Computed values

| Crystal | Case | Functional | Remark | Effective U for charge state +1 [eV] | Effective U for charge state 0 [eV] | Effective U for charge state -1 [eV] |
|---|---|---|---|---|---|---|
| melt-quenched amorphous Al2SiO5 | oxygen monovacancy, ⟨…⟩ over sites | HSE06 | this method failed its lab check; a learned potential made the glass; HSE06 spreads holes too much in silica | -1.56 | 2.81 | -0.22 |